DFT results

With r²SCAN, we obtain for a Va_Ga-N_O pair in beta-Ga2O3 in No. 12 (Ga site with 4 O neighbours at a mean 1.84 Å and O site with 3 Ga neighbours at a mean 1.91 Å, magnetic moment 1 μ_B at q = +3 and 0 μ_B at q = +2, metastable configuration at q = +2) (remark: one charge is never the lowest (negative U); the same atoms are lower as another defect; it has rearranged away from the named sites; from an extrapolated curve; such barriers missed their lab check, and real ones can be far lower) a classical barrier for electron capture at charge state +3 (configuration-coordinate diagram) of 0.07 eV and an Eb (Marcus), electron capture, q = +3 of 0.04 eV.
With r²SCAN, we obtain for Pt on Ti's site in rutile TiO2 in P42/mnm (net spin 0 μB at charge 0 and 1 μB at charge -1) (remark: depends on the cell's size; the host also self-traps holes; such barriers missed their lab check, and real ones can be far lower) a classical h⁺ capture barrier (CCD curve crossing, q_initial = -1) of 1.00 eV.
Calculations on Si_Hf in ferroelectric orthorhombic HfO2 (μ_tot(q = +1) = 1 μB, μ_tot(q = 0) = 0 μB) with HISS (remark: the carrier changes its orbital on the way; from an extrapolated curve; such barriers missed their lab check, and real ones can be far lower) yield a classical h⁺ capture barrier (CCD curve crossing, q_initial = 0) of 0.03 eV.
Calculations on a Mg_Si-B_C pair in 4H-CSi (hexagonal Si site plus cubic (k) C site, M(q = 0) = 1 μ_B, M(q = -1) = 0 μ_B) with r²SCAN (remark: one charge is never the lowest (negative U); from an extrapolated curve; such barriers missed their lab check, and real ones can be far lower) yield a classical h⁺ capture barrier (CCD curve crossing, q_initial = -1) of 0.10 eV.
Calculations on S_O in ordered Hf0.5Zr0.5O2 in No. 7 (O site, CN = 2 Hf + 1 Zr, ⟨d⟩ = 2.11 Å, M = 1 μB (q = +3) and 0 μB (q = +2), metastable geometry for q = +2) with HSE06 (remark: one charge is never the lowest (negative U); the carrier changes its orbital on the way; the host also self-traps holes; from an extrapolated curve; such barriers missed their lab check, and real ones can be far lower) yield a classical h⁺ capture barrier (CCD curve crossing, q_initial = +2) of 0.04 eV.
With HSE06, we obtain for a Sn_Ga-Mn_Ga pair in wurtzite GaN (μ_tot(q = +2) = 3 μB, μ_tot(q = +1) = 4 μB) (remark: the pair isn't bound at some charges; from an extrapolated curve; such barriers missed their lab check, and real ones can be far lower) a classical barrier for electron capture at charge state +2 (configuration-coordinate diagram) of 1.45 eV.